DFT results

| Compound | Symmetry | System | Functional | Remark | Result |
|---|---|---|---|---|---|
| CdHg2Zn2Te5 | R3m | - | mBEEF | doubtful: the gap is so narrow that the bands may be inverted | harmonic mean of the directional hole effective masses 0.072 m_0 |
| Na2AcYS4 | P2/m | Cl(S) center (next to 2 Ac, 3 Na and 1 Y), 1 in 16 | DFT (r2SCAN) | - | a 7.089 Å; cell parameter along the b axis 4.141 Å; c lattice constant 7.228 Å; average bond length at the dopant site (6 nearest neighbors) 3.035 Å; volumetric strain based on volume per atom -0.625 % |